Formula, System, Functional, Remark, Result
"SiC (4H polytype, (0001) surface, each top Si singly F-terminated)", "etch step (*C)3SiF + H(g) → Si-H-C, with the radical bridging the two atoms whose bond has parted (H• breaking the Si-C back bond, from the C side), 0.98 nm² cell", r2SCAN+rVV10, on the hexagonally stacked one of this polytype's two terraces, zero-point correction to the reaction energy (from the separated reactants to the product) 0.19 eV
otherwise H-covered Si(110), "reaction SbH3(g) → SbH2* + H* (dissociative adsorption) at two top atoms that surface each other across a trough (bare Si and bare Si), 1.25 nm² cell", r2SCAN+rVV10, -, zero-point correction to the reaction energy (from the separated reactants to the product) 0.09 eV
"H/Si(110) surface, H-covered everywhere but the reaction site", "reaction I* + H* → HI(g) (recombinative desorption) at two top atoms that surface each other across a trough (Si-I and Ge-H), 1.25 nm² cell", r2SCAN+rVV10, -, zero-point correction to the reaction energy (to the separated products) -0.09 eV
clean AlN(10-10) surface, "etch step ClF3(g) → ClF (on 1 N) + 2 F (each on 1 Al) (ClF3 breaking its Cl-F bond), 0.93 nm² cell", r2SCAN+rVV10, -, zero-point correction to the reaction energy (from the separated reactants to the product) -0.01 eV